DFT results

LDA run on Nb2SnMoS8, ultrathin sheet finished: density of states within about 0.2 eV of the Fermi level = 0.411 states/eV per atom
PBE run on AgSb3 [Pm-3m], in the AgBi3 lattice finished: density of states within about 0.2 eV of the Fermi level = 0.781 states/eV per atom
rev-vdW-DF2 run on BaRuN2 [R3m] finished: density of states within about 0.2 eV of the Fermi level = 0.570 states/eV per atom, mean Fermi velocity = 2.653 10⁵ m/s
LAK run on Ni2In-type Co2Ge finished: density of states within about 0.2 eV of the Fermi level = 0.855 states/eV per atom
revTPSS run on hcp Mg [P63/mmc] finished: density of states within about 0.2 eV of the Fermi level = 0.404 states/eV per atom, mean Fermi velocity = 9.517 10⁵ m/s
optB88-vdW run on TaMoSe4 [P-6m2], +1.2% uniaxial strain along [1-100] finished: density of states within about 0.2 eV of the Fermi level = 0.439 states/eV per atom
PW91 run on Fe4As [Pm-3m] finished: density of states within about 0.2 eV of the Fermi level = 1.103 states/eV per atom, spin polarisation near the Fermi level = -70.53 %, largest spin moment on one atom = 3.163 μB
rVV10 run on ScVSiGe [Pmc2_1], (100) biaxial strain, ε∥ = -2.4%, ε⊥ = 0 finished: density of states within about 0.2 eV of the Fermi level = 0.348 states/eV per atom